Task: estimate the r2SCAN+rVV10 result for an O atom (in CO; bonded to C) of the adsorbed product of the step Mo(CO)6 → Mo(CO)5* + CO* on clean Al(111) surface (surface coverage 0.91 nm⁻²) (remark: the product may have lower forms).
Answer: O-C bond distance 1.14 Å and z coordinate relative to the highest non-hydrogen atom of the slab without adsorbate 3.2 Å

Task: estimate the transition-state theory on r2SCAN+rVV10 result for the reaction [C6H5N]H* + Ru(dmpd)2 → [C6H5N]Ru(dmpd)* + Hdmpd (Ru(dmpd)2 = bis(2,4-dimethylpentadienyl)ruthenium) at a full inhibitor layer of aniline (bound by aniline → C6H6N* + ½ H2; 1.9 per nm²) on clean Ru(0001) surface (in-plane cell area 1.57 nm², pressure of the gas 10 Pa) (remark: not checked against measurements; a spectator ligand has slipped on or left its metal; with estimated vibrations).
Answer: log10(net TOF / s⁻¹) at 150 °C, without competing reactions -15.9, log10(net TOF / s⁻¹) at 250 °C, without competing reactions -13.4 and log10(net TOF / s⁻¹) at 350 °C, without competing reactions -11.7

Task: estimate the detailed balance with unit sticking on optB88-vdW//rev-vdW-DF2 result for SiF3N(CH3)2* on Ni/Si-terminated NiSi(111) (remark: the same calculation in rev-vdW-DF2 missed its lab check on binding energies).
Answer: log10(kd/s⁻¹) for desorption at 200 °C 11.1, log10(kd/s⁻¹) for desorption at 300 °C 12.3 and log10(kd/s⁻¹) for desorption at 400 °C 13.1

Task: estimate the vdW-DF2 result for MeSH adsorbed on bare β-Mo2N(001) (coverage 0.69 × 10¹⁴ cm⁻², molecular state) (remark: the surface is metastable, as it has a lower form; at best metastable, as a reacted form is lower in r2SCAN+rVV10).
Answer: shortest bond from adsorbate S to surface Mo 2.61 Å

Q: What does optB88-vdW//r2SCAN+rVV10 give for the reaction N-H* + Hf(NMe2)4 → N-Hf(NMe2)3* + HNMe2 (Hf(NMe2)4 = tetrakis(dimethylamido)hafnium) at a full inhibitor layer of HCOOH (bound by HCOOH + NH2* → CHO2* + NH3; 4.3 per nm²) on amorphous Si3N4 with surface densities of 4.3 NH2 and 4.3 NH per nm² (surface cell area 1.16 nm²) (remark: not checked against measurements; its edge-sharing tetrahedra may be unusually reactive; one patch of a glass that a learned potential made; the slab has a lower form)?
A: The energy of the adsorbed products relative to the separated reactants is -1.46 eV.

Task: estimate the scalar-relativistic r2SCAN result for a single gas-phase pair of neutral Ag and Te atoms (in the lowest electronic state located).
Answer: relative energy E_rel of the second-lowest vs. the lowest electronic configuration found at 0.35 Å 0.02 eV, relative energy E_rel of the second-lowest vs. the lowest electronic configuration found at 0.4 Å 0.22 eV, relative energy E_rel of the second-lowest vs. the lowest electronic configuration found at 0.5 Å 0.38 eV, relative energy E_rel of the second-lowest vs. the lowest electronic configuration found at 0.6 Å 0.89 eV, relative energy E_rel of the second-lowest vs. the lowest electronic configuration found at 0.7 Å 0.26 eV and relative energy E_rel of the second-lowest vs. the lowest electronic configuration found at 0.8 Å 0.14 eV

Q: What does optB88-vdW//r2SCAN+rVV10 give for the reaction O-H* + Ru(cymene)(chd) → O-Ru(cymene)(chd·H)* (Ru(cymene)(chd) = (1,3-cyclohexadiene)(p-cymene)ruthenium) on Cu2O(100) with 5.6 bridging OH/nm² (model of native copper oxide) (surface cell area 1.43 nm²) (remark: r2SCAN+rVV10 missed its lab check on barriers; a lower path may exist)?
A: The energy of the transition state with respect to the separated reactants is -0.05 eV.

Task: estimate the r2SCAN+rVV10 result for one Kr atom in amorphous SiBCN with 8 at.% H (Si28B24N54C8H10 model) (at one cell's bottleneck, in a ring of 3 Si, 4 B, 1 C and 6 N atoms, centred 1.44 Å from the nearest atom of the undisturbed glass, closest contact Kr to H 2.46 Å, at the transition state) (remark: the glass is a bond-switching model; bonds of the glass change).
Answer: net Bader charge of the krypton atom -0.01 e, largest shift in position of a host atom 1.19 Å and distortion energy of the glass matrix 2.04 eV

Task: estimate the r2SCAN+rVV10 with HSE06 band edges result for a gallium atom occupying a boron lattice site in hexagonal boron nitride (remark: may be too deep; such peaks were too low in GaN).
Answer: free-to-bound emission peak (radiative hole capture, initial q = -2) 3.53 eV

Task: estimate the HSE06 on r2SCAN geometries result for a Ga atom (bonded to 4 O at 1.85 to 1.90 Å) in amorphous In-Ga-Zn oxide (In:Ga:Zn = 3:1:2) (defect-free, quenched sample 6) (remark: such values missed their lab check; a learned potential made the glass).
Answer: ⁷¹Ga quadrupolar coupling constant C_Q 14.9 MHz

Q: What does DFT-r2SCAN give for Ca and Si co-doped wurtzite AlN (8.33% and 8.33% of cation sites, respectively) ((0001) thin film under -3% biaxial strain, one quasirandom Al40Ca4Si4N48 supercell) (remark: not checked against measurements)?
A: The basal-plane static dielectric constant at fixed strain is 7.98 and the clamped static relative permittivity along the c axis is 9.59.

Task: estimate the r2SCAN+rVV10//rev-vdW-DF2 result for CH3C(CH2)CH3* dissociation to CH3C(CH)CH3* + H* at the (111) surface of rhodium (remark: not checked against measurements; the slab's lower magnetic state isn't used).
Answer: ΔE_rxn (species adsorbed separately) -0.21 eV

Task: estimate the DFT-r2SCAN result for a single N-for-O substitution in amorphous-phase InGaZnO4 (O site originally coordinated by three In (2.06, 2.21, 2.24 Å) and one Zn (2.16 Å)) (remark: a learned potential made the glass; not checked against measurements, and a related check on crystals missed; a single hole may be bound too weakly; one site in one model; the holes would rather be in the valence band).
Answer: Ec − ε(1+/0) 1.49 eV and ε(1+/0) − Ev -0.04 eV

Q: What does BEEF-vdW on rescaled rev-vdW-DF2 geometries give for Mg substituting for one Ni atom at a depth of 2.1 Å in Al/Ni-terminated NiAl(110) (remark: the same calculation in rev-vdW-DF2 missed its lab check on pure metals)?
A: The substitution energy of Mg for Ni relative to solid Mg and ferromagnetic bulk Ni is 1.79 eV and the impurity segregation energy, E(this site) − E(same site type 4.2 Å deep) is -0.28 eV.

Q: What does r2SCAN-D4//ωB97X-D3(BJ) give for the gas-phase ion-pair formation e⁻ + MgH(NEtMe) → Mg(NEtMe)⁺ (rearranged) + H⁻ + e⁻ (remark: not checked against measurements)?
A: The 0 K thermochemical threshold energy is 8.85 eV.

Task: estimate the RPBE//rev-vdW-DF2 result for surface decomposition of SiFI3* to SiI3* + F* on the Si termination of tetragonal-phase MoSi2(112) (remark: the path may rise further; a lower path, on which other bonds change too, may exist; the barrier may be far too high, as the path may not begin at the reactant's lowest pose; only an estimate, as no saddle converged).
Answer: ETS − E(gas-phase reactant) 1.15 eV

Task: estimate the r2SCAN+rVV10 result for an unsupported 6-cation-layer Hf0.5Zr0.5O2 (001) slab cleaved from the monoclinic P21/c phase (interleaved Hf and Zr planes, top and bottom surfaces each with 1 HF adsorbed per 27 Å² cell) (remark: not checked against measurements).
Answer: σ_surf along the 5.11 Å cell vector (tension-positive convention) 0.63 N/m, tension-positive surface stress at right angles to the cell's 5.11 Å side 2.13 N/m and absolute off-diagonal component of the surface stress tensor, with one axis along the 5.11 Å cell edge 0.99 N/m

Q: What does rev-vdW-DF2 on r2SCAN+rVV10 geometries give for one CH4 molecule in hydrogenated amorphous silicon carbonitride (SiCN:H) with 39% H (modelled as Si36N22C28H54) (at one cell's bottleneck, in a ring of 12 Si, 5 C and 7 N atoms, centred 1.4 Å from the nearest atom of the undisturbed glass, closest contact H to H 1.85 Å) (remark: not checked against measurements; the glass is a bond-switching model)?
A: The permeation barrier (highest point on the lowest-barrier path through the glass, relative to the free gas) is 1.88 eV and the migration barrier from the lowest-energy site to the highest saddle point on the most favorable path through the glass is 2.26 eV.

Task: estimate the r2SCAN on r2SCAN+rVV10 geometries result for reacted Al2Cl6 (split into 2 × AlCl3 (on O)) on hydroxylated α-cristobalite SiO2(101) (single silanols, 4.9 OH/nm²) (surface coverage 0.61 nm⁻²) (remark: other products may be lower).
Answer: vacuum-level shift upon adsorption (vs. the adsorbate-free surface) 0.86 eV

Q: What does HSE06 (relaxed in HSE06) give for one absorbed water molecule (undissociated or split into a hydroxyl pair) in an amorphous oxide with cation ratio In:Ga:Zn = 1:3:6 (Fermi level at the conduction band minimum, against water vapour) (remark: a learned potential made the glass; not checked against measurements, and a related check on crystals missed; without dispersion)?
A: The standard deviation over sites beside voids of the formation energy (charge 0, as two hydroxyls) is 0.42 eV and the standard deviation over sites beside voids of the formation energy (charge 0, as a whole molecule) is 0.24 eV.

Task: estimate the PBEsol ΔSCF on HSE06 geometries result for the mean line of the regular O atoms inside the amorphous Al2O3 in a stack of amorphous Al2O3 on the (001) surface of bixbyite In2O3 (remark: one small model of the interface; includes this model's interface dipole).
Answer: core-level O 1s binding-energy shift (relative to the mean line inside the bixbyite In2O3) 1.05 eV

Q: What does RPBE give for Hf–Si vacancy pair in tetragonal dihafnium silicide (I4/mcm) (remark: not checked against measurements)?
A: The binding energy of the complex for Si vacancy and Hf vacancy (energy cost of separating the pair) is 0.50 eV.

Q: What does DFT-r2SCAN give for an O atom (bonded to 3 In and 1 Zn; 2.57 Å from the defect) at an O vacancy (charge +2; the missing O was bonded to 4 In and 1 Zn; nearest metals Zn at 2.2 Å, In at 2.5 Å, In at 2.6 Å, In at 2.7 Å and In at 2.8 Å) in a-InZnO (In:Zn = 5:1) (remark: such values missed their lab check; a learned potential made the glass; the sign means little, as η is near 1)?
A: The ¹⁷O quadrupole coupling constant (C_Q) is -1.72 MHz and the asymmetry ηQ of the quadrupole coupling tensor is 0.97.

Q: What does r2SCAN + T-matrix and Boltzmann transport give for a carbon atom occupying an aluminum lattice site in wurtzite aluminum nitride (P63mc) (defect charge +1, conc. 1E20 cm-3, temp. 300 K, relaxation-time approx., w/o free-carrier scattering) (remark: this method missed its lab check on dopants that give free carriers; the defect's scattering is probably a little low)?
A: The frequency at which the cumulative κL reaches 50% of its total is 4.1 THz and the MFP below which phonons contribute 50% of the lattice thermal conductivity is 500 nm.

Q: What does r2SCAN + Boltzmann transport give for orthorhombic MgAlSi (Pnma) (remark: this method missed its lab check)?
A: The phonon-limited electrical resistivity along a at 673 K is 86.7 μΩ·cm, the electrical resistivity due to phonon scattering at 673 K, current along b is 20.2 μΩ·cm, the c-axis phonon-limited resistivity at 673 K is 26.2 μΩ·cm and the phonon-limited electrical resistivity at 673 K, averaged over directions is 30.3 μΩ·cm.

Q: What does ωB97M-V//ωB97X-D3(BJ) give for the gas-phase dissociative electron attachment e⁻ + Hf(NMe2)2(NEtMe) → Hf(NMe2)(NEtMe)⁻ + NMe2 (remark: not checked against measurements)?
A: The 0 K thermochemical threshold energy is 3.73 eV.

Task: estimate the harmonic transition-state theory on r2SCAN+rVV10//rev-vdW-DF2 result for scission of surface-bound CHCHO into surface-bound HCO and CH on Cu(111) (remark: the same calculation in rev-vdW-DF2 missed its lab check on barriers).
Answer: log10(kf/s⁻¹) at 200 °C -6.6, log10(kf/s⁻¹) at 300 °C -3.2, log10(kf/s⁻¹) at 400 °C -0.8 and log₁₀(k_−1/s⁻¹), reverse step, per site with θ = 1 for each reacting adsorbate, T = 300 °C 11.3

Q: What does rev-vdW-DF2 give for the reaction Co(cyclo[CCHCHCHCH])* → Co* + cyclo[CCHCHCHCH]* on Co(0001) (remark: this method missed its lab check; the saddle has no imaginary mode on a rigid slab)?
A: The activation energy from the adsorbed reactant is 0.76 eV.

Q: What does ωB97M-V//ωB97X-D3(BJ) give for the gas-phase dissociative ionization e⁻ + LaCl2(OMe) → LaCl2⁺ + OCH3 + 2 e⁻ (remark: not checked against measurements)?
A: The 0 K thermochemical threshold energy is 10.89 eV.

Task: estimate the DD-PBE0 on HSE06 geometries result for a silicon–vacancy defect pair (Si_Ga–v_Ga) in wurtzite gallium nitride (charge 0, spin 1, about C1 symmetry, nucleus: Ga with 4 N at 1.93 to 1.95 Å, 1.93 Å from the atom with the most spin) (remark: the ground state is unsure).
Answer: ⁶⁹Ga quadrupole coupling constant 8.96 MHz and Voronoi atomic spin population ρ -0.001 electrons

Q: What does HSE06 on r2SCAN geometries give for an In atom (bonded to 5 O; 3.03 Å from the defect) at interstitial H (charge +1; as a hydroxyl; nearest metals In at 2.5 Å, In at 2.6 Å, In at 2.7 Å, In at 2.8 Å and In at 3.0 Å) in amorphous In2O3 (remark: such values missed their lab check, which had only other elements; a learned potential made the glass)?
A: The ¹¹⁵In C_Q is -246 MHz.

Q: What does r2SCAN-D4//ωB97X-D3(BJ) give for gaseous AlMe3(C2H4) (name: (ethylene)trimethylaluminium) (remark: not checked against measurements)?
A: The vertical IE is 8.86 eV, the adiabatic ionization energy is 8.11 eV, the AEA is 0.80 eV and the vertical detachment energy of the anion is 2.02 eV.